{"formula": "a shorted capacitor of wurtzite Al0.67Sc0.33N (0001) between Mo(110) electrodes", "case": "8 cation planes thick, ordered alloy with zigzag chains of the rarer cation, bcc Mo strained to fit the film, abrupt single-domain model, with Al in place of the metal of the electrode's first plane at its top interface, polarized toward the top interface", "xc": "r²SCAN+rVV10", "remark": "the same calculation in HSE06 missed its lab check; an electrode reconstructed", "φBn at the interface where P points from the electrode into the film [eV]": 1.05, "Φn (P pointing toward the interface) [eV]": 1.38, "depth of the valence-band maximum below the electrode Fermi level (P away from the interface) [eV]": 2.30, "p-type Schottky barrier with polarisation pointing towards the interface [eV]": 1.97}
{"formula": "(0001)-oriented wurtzite Al0.67Sc0.33N sandwiched between bottom Pt(111) and top W(110) in short circuit", "case": "8 cation planes thick, ordered alloy with zigzag chains of the rarer cation, fcc Pt and bcc W strained to fit the film, abrupt single-domain model, polarized away from the top interface", "xc": "PBEsol with a finer k-mesh on r²SCAN+rVV10 geometries", "remark": "the same calculation in HSE06 missed its lab check; an electrode reconstructed", "φBn at the interface where P points from the electrode into the film [eV]": 0.79, "Φn (P pointing toward the interface) [eV]": 1.88, "depth of the valence-band maximum below the electrode Fermi level (P away from the interface) [eV]": 2.13, "p-type Schottky barrier with polarisation pointing towards the interface [eV]": 1.03}
{"formula": "metal-ferroelectric-metal stack of (001)-oriented P4mm PbTiO3 and Al(001) electrodes at zero bias", "case": "16 cation-plane slab terminated by TiO2 at the bottom and PbO at the top, Al electrodes (fcc) strained in-plane to the film, abrupt interfaces, single domain, P up (away from the bottom interface)", "xc": "PBEsol with a finer k-mesh on r²SCAN+rVV10 geometries", "remark": "the same calculation in HSE06 missed its lab check; carriers spilled into the film in r2SCAN+rVV10, so barriers and fields reflect a pinned band edge, not the interface", "φBn at the interface where P points from the electrode into the film [eV]": -0.13, "Φn (P pointing toward the interface) [eV]": 0.33, "depth of the valence-band maximum below the electrode Fermi level (P away from the interface) [eV]": 1.85, "p-type Schottky barrier with polarisation pointing towards the interface [eV]": 1.39}
{"formula": "zero-bias MIM junction of FE ZrO2(001) (Pca2_1) with W(110) on both sides", "case": "8 cation planes thick, bcc W strained to fit the film, abrupt single-domain model, polarization counted from cubic fluorite, with 1/2 N added for each outermost cation at its top interface, polarized toward the top interface", "xc": "PBEsol with a finer k-mesh on r²SCAN+rVV10 geometries", "remark": "the same calculation in HSE06 missed its lab check", "φBn at the interface where P points from the electrode into the film [eV]": 1.28, "Φn (P pointing toward the interface) [eV]": 1.23, "depth of the valence-band maximum below the electrode Fermi level (P away from the interface) [eV]": 2.58, "p-type Schottky barrier with polarisation pointing towards the interface [eV]": 2.63}
{"formula": "ferroelectric Pca2_1 Hf0.5Zr0.5O2(001) film sandwiched between Ta-terminated TaN(111) electrodes under short-circuit conditions", "case": "8 cation planes thick, ordered alloy, rock-salt TaN strained to fit the film, abrupt single-domain model, polarization counted from cubic fluorite, with 1 O removed for each outermost cation at its top interface, polarized toward the top interface", "xc": "r²SCAN+rVV10", "remark": "the same calculation in HSE06 missed its lab check; an electrode reconstructed", "φBn at the interface where P points from the electrode into the film [eV]": 0.94, "Φn (P pointing toward the interface) [eV]": 0.50, "depth of the valence-band maximum below the electrode Fermi level (P away from the interface) [eV]": 3.65, "p-type Schottky barrier with polarisation pointing towards the interface [eV]": 4.09}
{"formula": "a shorted capacitor of polar (Pca21) ZrO2 (001) between Ti-ended TiN(111) electrodes", "case": "8 cation planes thick, rock-salt TiN strained to fit the film, abrupt single-domain model, polarization counted from cubic fluorite, with 1/2 O removed and 1/2 N added for each outermost cation at its top interface, polarized toward the top interface", "xc": "PBEsol on r²SCAN+rVV10 geometries", "remark": "the same calculation in HSE06 missed its lab check; a band edge is near the Fermi level in r2SCAN+rVV10, so carriers may spill into the film; electrons in the film probably pin an interface's barrier", "φBn at the interface where P points from the electrode into the film [eV]": 0.72, "Φn (P pointing toward the interface) [eV]": 0.20, "depth of the valence-band maximum below the electrode Fermi level (P away from the interface) [eV]": 3.15, "p-type Schottky barrier with polarisation pointing towards the interface [eV]": 3.67}
{"formula": "TiN/AlN/TiN stack in short circuit ((0001)-oriented wurtzite film, Ti-terminated (111) electrodes)", "case": "8 cation planes thick, rock-salt TiN strained to fit the film, abrupt single-domain model, with 1 N added for each outermost cation at its top interface, polarized away from the top interface", "xc": "RPBE on r²SCAN+rVV10 geometries", "remark": "the same calculation in HSE06 missed its lab check; an electrode reconstructed", "φBn at the interface where P points from the electrode into the film [eV]": 3.43, "Φn (P pointing toward the interface) [eV]": 2.31, "depth of the valence-band maximum below the electrode Fermi level (P away from the interface) [eV]": 0.88, "p-type Schottky barrier with polarisation pointing towards the interface [eV]": 1.99}
{"formula": "a shorted capacitor of polar (Pca21) Hf0.5Zr0.5O2 (001) between N-ended TiN(111) electrodes", "case": "8 cation planes thick, ordered alloy, rock-salt TiN strained to fit the film, abrupt single-domain model, polarization counted from cubic fluorite", "xc": "LDA on r²SCAN+rVV10 geometries", "remark": "the same calculation in HSE06 missed its lab check; an electrode reconstructed", "φBn at the interface where P points from the electrode into the film [eV]": 2.38, "Φn (P pointing toward the interface) [eV]": 3.81, "depth of the valence-band maximum below the electrode Fermi level (P away from the interface) [eV]": 1.66, "p-type Schottky barrier with polarisation pointing towards the interface [eV]": 0.22}
{"formula": "wurtzite Al0.75Sc0.25N(0001) film sandwiched between two V(110) electrodes under short-circuit boundary conditions", "case": "thickness 8 cation planes, ordered alloy, minority cation in zigzag chains, electrode bcc V strained to match the film, single polar domain", "xc": "spin-polarized r²SCAN+rVV10 on geometries relaxed without spin", "remark": "the same calculation in HSE06 missed its lab check; the electrode is strained by up to 5.3%; an interface reacted", "φBn at the interface where P points from the electrode into the film [eV]": 1.15, "Φn (P pointing toward the interface) [eV]": 1.74, "depth of the valence-band maximum below the electrode Fermi level (P away from the interface) [eV]": 3.02, "p-type Schottky barrier with polarisation pointing towards the interface [eV]": 2.43}
{"formula": "a shorted capacitor of tetragonal (P4mm) KNbO3 (001) between V(001) electrodes", "case": "16 cation planes thick, ending in NbO2 below and KO above, bcc V strained to fit the film, abrupt single-domain model, polarized away from the top interface", "xc": "LDA on r²SCAN+rVV10 geometries", "remark": "the same calculation in HSE06 missed its lab check; the electrode is strained by up to 5.8%; sensitive to the k-mesh; carriers spilled into the film in r2SCAN+rVV10, so barriers and fields reflect a pinned band edge, not the interface", "φBn at the interface where P points from the electrode into the film [eV]": -0.41, "Φn (P pointing toward the interface) [eV]": -0.26, "depth of the valence-band maximum below the electrode Fermi level (P away from the interface) [eV]": 1.94, "p-type Schottky barrier with polarisation pointing towards the interface [eV]": 1.79}
{"formula": "short-circuited MoN/wz-Al0.86Sc0.14N/MoN heterostructure (Mo-terminated electrodes, all layers (0001)-oriented)", "case": "thickness 8 cation layers, zigzag-chain ordering of the minority cation, MoN in the NiAs structure strained to the film's in-plane lattice, single domain, abrupt interfaces", "xc": "PBEsol with a finer k-mesh on r²SCAN+rVV10 geometries", "remark": "the same calculation in HSE06 missed its lab check", "φBn at the interface where P points from the electrode into the film [eV]": 1.22, "Φn (P pointing toward the interface) [eV]": 1.79, "depth of the valence-band maximum below the electrode Fermi level (P away from the interface) [eV]": 2.18, "p-type Schottky barrier with polarisation pointing towards the interface [eV]": 1.62}
{"formula": "zero-bias MIM junction of FE ZrO2(111) (Pca2_1) with Ru(0001) on both sides", "case": "6 cation planes thick, hcp Ru strained to fit the film, abrupt single-domain model, polarization counted from cubic fluorite, with 1 O added for each outermost cation at its top interface, polarized away from the top interface", "xc": "PBEsol on r²SCAN+rVV10 geometries", "remark": "the same calculation in HSE06 missed its lab check", "φBn at the interface where P points from the electrode into the film [eV]": 2.10, "Φn (P pointing toward the interface) [eV]": 1.66, "depth of the valence-band maximum below the electrode Fermi level (P away from the interface) [eV]": 1.72, "p-type Schottky barrier with polarisation pointing towards the interface [eV]": 2.16}